HSE06 run on BNbO4 (space group F-43m) (remark: doubtful) finished: mh* (harmonic average over directions) = 2.002 m0